DFT results

## cadmium dolomite (CdMgC₂O₆)
PBE results
calculated energy band gap: 3.52 eV